Computed values

SnAlTaTi$_{5}$O in Pmn2$_{1}$ was studied in PBEsol, where its density equals 6.99 g/cc, its E$_{hull}$ (compound itself excluded from the hull) equals 53 meV atom⁻¹ and its electronic density of states at the Fermi level N(E$_{F}$) equals 0.92 per eV per atom.
The (130) surface of Ti2ZnN in Cmcm was studied in r2SCAN, where its E$_{surf}$ equals 2.04 J m-2.
Within G₀W₀@r²SCAN, Mg$_{3}$Ba$_{5}$K$_{2}$H$_{18}$ in R-3m (start: r²SCAN) is found to have a minimum over k of E$_{c}$(k) − E$_{v}$(k) in r2SCAN-based G0W0 of 3.58 eV and an offset of the smallest direct gap above the band gap in G0W0 starting from r2SCAN of 0.08 eV.
Within HSE06, Mg$_{2}$As$_{2}$O$_{7}$ in P2$_{1}$/c is found to have a calculated direct gap E$_{g}$^dir of 5.41 eV and a calculated band gap in the presence of spin-orbit coupling of 5.38 eV.
AgKF$_{2}$ in P6$_{3}$/mmc was studied in HSE06, where its calculated direct gap E$_{g}$^dir equals 4.09 eV and its calculated band gap in the presence of spin-orbit coupling equals 3.47 eV.
InMg$_{2}$AgS$_{4}$(31-3) in Cm was studied in r2SCAN, where its E$_{surf}$ equals 0.56 J m-2.
$\mathrm{H_{i}}$ in BeZnTe$_{2}$ in Pna2$_{1}$ was studied in r²SCAN, against HSE06's band edges, where its position of the defect's donor level below E$_{CBM}$ equals 1.93 eV, its deepest defect level measured from the nearest band edge equals 0.85 eV, its acceptor transition level relative to the valence band maximum equals 0.85 eV and its formation energy of H_i⁺ at the VBM equals 1.37 eV.
Within r2SCAN, Ti$_{2}$CN in I4$_{1}$/amd is found to have a formation energy per atom of -1.51 eV atom⁻¹.
V$_{3}$O in C2/m was studied in PBEsol, where its bulk modulus equals 238 GPa.
Within r²SCAN+rVV10, Bi$_{3}$Li$_{2}$RbSe$_{6}$ in C2/m is found to have a density of 5.76 g/cc, an E$_{hull}$ (compound itself excluded from the hull) of 26 meV atom⁻¹ and a cohesive energy E$_{c}$ of 3.15 eV atom⁻¹.
BeNi$_{2}$V(10-16) in P6$_{3}$/mmc (no spin) was studied in PBEsol, where its E$_{vac}$ − E$_{F}$ equals 4.26 eV.
Within r2SCAN, Al$_{6}$Pt$_{5}$O$_{12}$ in P-62m is found to have a cell volume per atom of 10.7 A^3/atom.
Within r²SCAN+rVV10, BeSrBa$_{2}$O$_{4}$ in C2/c is found to have a formation energy per atom of -2.94 eV atom⁻¹.
Ba2AlNbO6 in P63mc was studied in r2SCAN, where its formation energy per atom equals -3.20 eV atom⁻¹.
TlZr$_{3}$B$_{5}$ in R-3m (no spin) was studied in r2SCAN, where its formation energy per atom equals -0.88 eV atom⁻¹.
BaSiBO$_{4}$F in P2$_{1}$/c was studied in r2SCAN, where its net magnetic moment μ equals 0.00 μB per atom.
Ag in R-3m was studied in r²SCAN+rVV10, where its modulus of rigidity (G) equals 33 GPa and its elastic modulus equals 90 GPa. In experiments on Ag (Fm-3m), the shear modulus is 28.6 GPa. In experiments on Ag (fcc, Fm-3m), the Young's modulus is 75.8 GPa.
Within r2SCAN, MnTaO3 in R-3 is found to have a density of 8.13 g/cc, an E$_{hull}$ (compound itself excluded from the hull) of 197 meV atom⁻¹, a cohesive energy E$_{c}$ of 6.35 eV atom⁻¹ and an electronic density of states at the Fermi level N(E$_{F}$) of 0.03 per eV per atom.
GaHg$_{3}$F$_{6}$ in R-3m was studied in r2SCAN, where its ε$_{elec}$ from r2SCAN equals 3.47.
SnAlGaMgN$_{4}$ in P-42$_{1}$c was studied in r2SCAN, where its bulk modulus equals 160 GPa.
Be$_{2}$GeSiAs$_{4}$ in I-4 was studied in HSE06, where its calculated energy gap equals 1.24 eV.
Zn$_{4}$CuS$_{4}$Cl in P2$_{1}$3 was studied in r2SCAN, where its bulk modulus equals 67 GPa.
V$_{4}$Sr$_{7}$KO$_{16}$TeBr in P1 was studied in r2SCAN, where its cell volume per atom equals 18.4 A^3/atom.
Within r2SCAN, WLu$_{2}$O$_{6}$(013) in P2/c is found to have an E$_{surf}$ of 1.02 J m-2.
Within HSE06, Zn$_{9}$CuS$_{9}$I in Pmc2$_{1}$ is found to have a calculated energy gap of 2.13 eV.
Within r²SCAN+rVV10, neutral $\mathrm{Vac_{Te}}$ in Bi$_{4}$Ba$_{11}$Te$_{5}$ in Cc (Te-rich) is found to have a defect formation enthalpy ΔH$_{f}$ of 4.51 eV.
Within r²SCAN+rVV10, Bi$_{3}$Pb$_{2}$Ti$_{3}$Cs in P-3m1 is found to have a modulus of rigidity (G) of 17 GPa and an elastic modulus of 42 GPa.
Ru$_{2}$Ni$_{3}$Mn$_{3}$Zr$_{2}$Sc$_{2}$ in P-6m2 was studied in r2SCAN, where its largest atom-resolved magnetic moment equals 2.84 Bohr magnetons, its saturation magnetization equals 0.00 T, its abs((N_↑ − N_↓)/(N_↑ + N_↓)) at E$_{F}$ equals 0.00 % and its E(lowest non-FM order) − E(FM) equals -194 meV per magnetic atom.
Within r2SCAN, Mg2Fe3Ni9P7 in P-6 is found to have a density of 6.48 g/cc, an E$_{hull}$ (compound itself excluded from the hull) of 6 meV atom⁻¹, a cohesive energy E$_{c}$ of 4.48 eV atom⁻¹ and an electronic density of states at the Fermi level N(E$_{F}$) of 0.38 per eV per atom.
Within r2SCAN, the (311) surface of Hf3N4 in Fd-3m is found to have an E$_{surf}$ of 2.05 J m-2.
Within r2SCAN, Na13Nb4O17 in P-1 is found to have a calculated energy gap of 2.89 eV.
Within HSE06, Cu$_{3}$BiGd$_{11}$KO$_{24}$ in P1 is found to have a calculated energy gap of 2.42 eV.